{"compound": "gaseous AlCpMe2", "system": "name: (cyclopentadienyl)dimethylaluminium", "method": "CCSD(T)//ωB97X-D3(BJ)", "remark": "not checked against measurements; the ion is at best metastable", "EA (adiabatic, to the rearranged anion) [eV]": 0.06, "VDE of the rearranged anion [eV]": 1.11}
{"compound": "gaseous ethylbenzene (PhEt)", "system": "C atom (bonded to 3 H and C), single molecule in vacuum", "method": "r²SCAN ΔSCF on r²SCAN+rVV10 geometries", "C 1s BE (vs. E_vac, one-point calibration to experiment) [eV]": 290.45, "XPS chemical shift of C 1s vs. C bonded to 4 H in CH4(g) [eV]": -0.39, "initial-state component of the C 1s binding energy shift with respect to C coordinated by 4 H atoms in gaseous CH4 [eV]": 0.35, "final-state contribution to the C 1s core-level shift relative to C bonded to 4 H in gas-phase CH4 [eV]": -0.74}